formula	space group	system	method	remark	result
a-InGaZnO4 (cooling rate 3 K/ps)	-	Ga atom (bonded to 4 O at 1.84 to 1.88 Å), pristine structure from quench run 3	r²SCAN with semicore states	such values missed their lab check; a learned potential made the glass	nuclear quadrupole coupling constant C_Q of ⁷¹Ga 8.1 MHz
tetragonal ZrO2	-	Co_i center, each chemical potential set to the energy per atom of the pure element	HSE06	a lower state may be missing; a hybrid suits this metal reservoir poorly; not checked against measurements	defect formation energy ΔH_D,q (q = +1, E_F = E_V) -1.30 eV; defect formation energy ΔH_D,q (q = 0, E_F = E_V) 4.04 eV; defect formation energy ΔH_D,q (q = -1, E_F = E_V) 9.40 eV
bare W(110)	-	reaction Ti(NMe2)4 → Ti(NMe2)3* + NMe2* (dissociative adsorption), 1.13 nm² cell	r²SCAN+rVV10	not checked against measurements	E_ads before reaction (negative = bound) -3.84 eV; product energy referenced to the separated reactants -3.52 eV; E_rxn at the most stable site found (product vs. separated reactants) -4.30 eV
Si0.5Ge0.5(100)-(2×1):H surface (one H per dimer atom)	-	reaction Si-H* + AlMe2(OiPr) → Si-AlMe(OiPr)* + CH4 (ligand exchange on a hydrogen-ended surface), periodic surface cell, 1.22 nm²	rev-vdW-DF2//r²SCAN+rVV10	not checked against measurements; one random arrangement of the alloy	E_ads before reaction (negative = bound) -0.52 eV; reaction energy after desorption of the gaseous product, relative to the separated reactants -0.82 eV; energy of reaction from isolated reactants to adsorbed products, before any product desorbs -0.99 eV; ΔE_des of the gaseous product 0.17 eV
Si(100)-(2×1):F with one F per dimer atom	-	etch step (*Si)2(*SiF)Si• + CH3Cl(g) → (*Si)2(*SiF)SiCl + CH3(g) (the dangling bond taking Cl from CH3Cl), supercell cross-section 1.18 nm²	HSE06-D3(BJ)//r²SCAN+rVV10 with a ωB97M-V cluster correction	not checked against measurements	adsorption energy E_ads before reaction (negative = exothermic) -0.36 eV; relative energy of the separated products (separated reactants = 0) -0.46 eV; ΔE_rxn from isolated reactants to adsorbed products (before desorption) -0.57 eV; E_des of the gaseous product 0.12 eV
gas-phase ion-pair formation e⁻ + iPrOH → OiPr⁺ (rearranged) + H⁻ + e⁻	-	parent molecule: isopropanol	B2GP-PLYP-D3(BJ)//ωB97X-D3(BJ)	not checked against measurements	thermochemical threshold E_th(0 K) 9.48 eV
Mo(C6H6)2 adsorbed on the Mo (111) facet	-	-	rev-vdW-DF2	this method missed its lab check on binding energies	Gibbs adsorption energy within the harmonic approximation at 200 °C and 10 Pa -0.26 eV; Gibbs adsorption energy within the harmonic approximation at 300 °C and 10 Pa -0.01 eV; Gibbs adsorption energy within the harmonic approximation at 400 °C and 10 Pa 0.24 eV
substitutional Ga at the Ru site 1.3 Å below the Al-terminated RuAl(100) surface	-	-	BEEF-vdW on rescaled rev-vdW-DF2 geometries	the same calculation in rev-vdW-DF2 missed its lab check on pure metals	ΔE for host + GaH3(g) → host with Ga in place of one Ru + 3/2 H2(g) + Ru(s) 0.12 eV; seg. energy (ref. like site at depth 4.3 Å, negative favors this site) 0.98 eV
gas-phase dissociative ionization e⁻ + Si(OH)2(OEt)2 → Si(OH)2(OEt) + OEt⁺ (rearranged) + 2 e⁻	-	-	r²SCAN-D4//ωB97X-D3(BJ)	not checked against measurements	thermochemical threshold E_th(0 K) 11.37 eV
the gas-phase dissociative ionization e⁻ + nPr → C3H6 + H⁺ + 2 e⁻	-	parent molecule: propyl radical	CCSD(T)//ωB97X-D3(BJ)	not checked against measurements	thermochemical threshold E_th(0 K) 14.97 eV
gas-phase reaction SiMe3Br → SiMe2Br + Me	-	-	ωB97M-V//PBE0-D3(BJ)	-	bond strength as the dissociation enthalpy at T = 298 K 394.1 kJ/mol; Gibbs free energy of reaction at 298 K and 1 bar 342 kJ/mol; Gibbs free energy of reaction at 500 K and 1 bar 307 kJ/mol; Gibbs free energy of reaction at 700 K and 1 bar 272 kJ/mol
anatase-phase TiO2 in which tin replaces 1 of the titanium atoms in 8 formula units	-	epitaxial (101) film at 0% misfit strain, P-42m symmetry, axes referred to the undistorted anatase cell	PBEsol on r²SCAN+rVV10 geometries	not checked against measurements	mean Z*_aa(O) -3.07 e; average Born effective charge of O along the b axis -3.07 e; mean Born effective charge Z*_cc of O -2.71 e
dehydrated surface of amorphous SiO2 bearing strained, exposed Si centers and 1.4 free OH groups per square nanometer	-	reaction BCl3 → BCl2* + Cl* (opening one of the surface's Si-O bonds), simulation cell cross-section 1.45 nm²	ωB97M-V//r²SCAN+rVV10 with a CCSD(T) cluster correction	r2SCAN+rVV10 missed its lab check on barriers; one patch of a glass that a learned potential made; the slab has a lower form	transition-state energy relative to the separated reactants -0.26 eV
aq. reaction producing Si(OH)3(CH2NH2) + SiH3(OH) from Si(OH)2(OSiH3)(CH2NH2) + H2O	-	pure water as a continuum only, non-dissociated solutes at 1 mol/L	ωB97M-V/SMD//B3LYP-D4	checked against only a few measurements	free-energy change ΔG from reactants to products at 25 °C -12.9 kJ/mol; electronic reaction energy 13.2 kJ/mol
reaction of CuCl with Si2H6 to form Cu(SiH3) and SiH3Cl in the gas phase	-	-	transition-state theory with Eckart tunneling on CCSD(T)//ωB97X-D3(BJ)	not checked against measurements; overstated, as the saddle lies below the reactants; its basis overbinds saddles with such heavy atoms, so the barrier is probably too low	base-10 logarithm of the limiting high-pressure rate constant k_∞ in cm³ molecule⁻¹ s⁻¹ at 100 °C -9.8; base-10 logarithm of the limiting high-pressure rate constant k_∞ in cm³ molecule⁻¹ s⁻¹ at 200 °C -10.3; base-10 logarithm of the limiting high-pressure rate constant k_∞ in cm³ molecule⁻¹ s⁻¹ at 300 °C -10.7; base-10 logarithm of the limiting high-pressure rate constant k_∞ in cm³ molecule⁻¹ s⁻¹ at 400 °C -11.0
ferroelectric o-phase (Pca21) Hf0.5Zr0.5O2 (001) layer between two grounded W (110) contacts	-	8-cation-layer ordered-alloy film, bcc-W electrodes strained to the film lattice, monodomain, sharp interfaces, P relative to cubic fluorite, topmost cation layer fully substituted with Al, 1/2 O vacancies at the top interface per cation in that layer, P pointing toward the top electrode	RPBE on r²SCAN+rVV10 geometries	not checked against measurements	change in electron barrier height at the top interface relative to the stoichiometric interface -0.36 eV
gaseous EtSH	-	name: ethanethiol	r²SCAN-D4//ωB97X-D3(BJ)	not checked against measurements; the ion is at best metastable	EA (adiabatic, anion made up of loosely associated fragments) -0.49 eV; VDE of the anionic complex of weakly interacting fragments 2.39 eV
beta-Ga2O3	-	Mg_Ga center, charge +1, spin 1, on the Ga site with 6 O at a mean 2.00 Å, about C1 symmetry, nucleus: Ga with 4 O at 1.81 to 1.92 Å, 1.92 Å from the atom with the most spin	DD-PBE0 on HSE06 geometries	-	⁶⁹Ga quadrupolar coupling constant C_Q 37.7 MHz; spin density integrated over the atom's Voronoi cell -0.006 electrons
gaseous Al	-	name: aluminium atom	ωB97M-V//ωB97X-D3(BJ)	not checked against measurements	adiabatic electron affinity 0.32 eV
pyrochlore Ir2Bi2O7	-	r2SCAN-optimized geometry	r²SCAN with spin–orbit coupling + Boltzmann transport with a constant relaxation time	the same calculation in r2SCAN missed its lab check on Hall coefficients for a constant mean free path	initial slope dρ_H/dB of the ordinary Hall resistivity at 295 K (negative if electron-like) 6.42 ×10⁻¹⁰ m³/C
amorphous In-Ga-Zn oxide (In:Ga:Zn = 2:3:1)	-	Ga atom (neighbours O at 1.82, 1.83 and 1.86 Å; nearest metal Ga at 3.03 Å; 1.84 Å from the defect) with the most spin in its sphere at an O vacancy (charge +1; the missing O was bonded to 1 In and 2 Ga; nearest metals Ga at 1.8 Å, In at 1.9 Å, Ga at 2.8 Å, Ga at 3.2 Å and Ga at 3.6 Å)	r²SCAN	a learned potential made the glass; this form is never the stable one in HSE06	s-channel spin population in the atom's projector augmented-wave sphere 0.058 electrons; p-orbital spin population in the atom's PAW sphere 0.083 electrons; local d spin magnetization in the PAW sphere 0.009 electrons
amorphous Si3N4 with 4.3 NH2 and 4.3 NH per nm²	-	reaction N-H* + MoCl5 → N-MoCl4* + HCl at a full inhibitor layer of 1,2-ethanedithiol (bound by ethanedithiol + NH2* → C2H5S2* + NH3; 3.4 per nm²), less one molecule per cell,, 1.16 nm² cell	optB88-vdW//r²SCAN+rVV10	not checked against measurements; an unconfirmed saddle; its edge-sharing tetrahedra may be unusually reactive; one patch of a glass that a learned potential made; the reference layer relaxed to a lower form; the slab has a lower form	transition-state energy relative to the separated reactants -0.19 eV; activation energy from the adsorbed state 1.23 eV; change in transition-state energy due to the inhibitor (inhibited − uninhibited, most favorable site on each) 0.83 eV
splitting of adsorbed CN into C and N adatoms on Co/Si-terminated CoSi(100)	-	-	optB88-vdW//rev-vdW-DF2	the same calculation in rev-vdW-DF2 missed its lab check	reaction barrier measured from the adsorbed reactant 2.36 eV
aqueous Si–N cleavage in a silicon nitride cluster model (ring Si(NH2)2NH(SiH2NH)2, site Si(NH2)2-NH, etching species HF2⁻)	-	1 M etchant, 3 more waters treated explicitly, associative channel	PBE0-D3(BJ)/SMD//B3LYP-D4	this method missed its lab check; the change with temperature is unreliable; ωB97M-V's Si-N barriers are far below those from measured etch rates	log10 of the per-bond transition state theory rate in s⁻¹ at 80 °C in 1 M etchant 4.5
Sb + Hf system (two neutral atoms in free space)	-	lowest-lying state found, taken as positive with the positive pole at Hf	scalar-relativistic r²SCAN	-	dipole moment function μ(R) at R = 0.9 Å 5.29 D; dipole moment function μ(R) at R = 1 Å 5.13 D; dipole moment function μ(R) at R = 1.1 Å 2.26 D; dipole moment function μ(R) at R = 1.2 Å 2.42 D; dipole moment function μ(R) at R = 1.3 Å 2.39 D; dipole moment function μ(R) at R = 1.4 Å 2.18 D
the gas-phase reaction As(NEt2)3 → AsH(NEt2)2 + EtN=CHMe	-	-	transition-state theory on ωB97M-V//PBE0-D3(BJ)	not checked against measurements	log10 k∞ (s⁻¹) at 200 °C -21.2; log10 k∞ (s⁻¹) at 300 °C -15.1; log10 k∞ (s⁻¹) at 400 °C -10.9
amorphous Al2O3 with 7.2 OH per nm²	-	H2 adsorbed on a full inhibitor layer of HCOOH (bound by HCOOH + OH* → CHO2* + H2O; 4.5 per nm²), 1.11 nm² cell	optB88-vdW//r²SCAN+rVV10	r2SCAN+rVV10 missed its lab check on layers' densities and losses; one patch of a glass that a learned potential made; the slab has a lower form	molecular E_ads, negative for exothermic adsorption -0.12 eV
Co_4 on single-layer WS2	-	lowest-energy isomer identified, without surface reaction	r²SCAN+rVV10	this method missed its lab check	energy released per atom when isolated adatoms aggregate into the cluster (positive if exothermic) 0.62 eV; E_b/n relative to isolated gas-phase atoms (positive = bound) 2.76 eV
rutile TiO2	No. 136	C_i center, each chemical potential set to the energy per atom of the pure element	HSE06	a lower state may be missing; not checked against measurements	midgap formation energy -1.82 eV; ground-state defect charge for E_F − E_V = E_g/2 4 e; defect formation energy ΔH_D,q (q = +4, E_F = E_V) -8.64 eV; defect formation energy ΔH_D,q (q = +3, E_F = E_V) -5.62 eV
clean (0001) surface of cobalt	-	C atom (in C4H4S; bonded to H and 2 C, and to Co of the surface; C-C 1.43 to 1.45 Å, C-surface Co 2.30 Å) of reacted thiophene (rearranged), adsorbate coverage of 1.19 per nm²	PBEsol ΔSCF on r²SCAN+rVV10 geometries	not checked against measurements; other products may be lower	core-level C 1s binding-energy shift (relative to C bonded to H and 2 C in gaseous thiophene, after adding the adsorbate-free surface's work function) -0.76 eV
antipolar orthorhombic (Pbca) Hf0.5Zr0.5O2 with Ce on 6.25% of the cation sites	-	clamped to the polar phase's (111) plane at -1% biaxial strain, in its own lowest orientation, one quasi-random Hf15Zr15Ce2O64 cell	LDA	not checked against measurements	smallest pseudocubic lattice constant 4.991 Å; b_pc (a_pc ≤ b_pc ≤ c_pc) 5.022 Å; longest pseudocubic lattice constant 5.188 Å
cleavage of the BBr2–SH bond in gas-phase BBr2(SH)	-	-	ωB97M-V//ωB97X-D3(BJ)	not checked against measurements	0 K bond dissociation energy 4.53 eV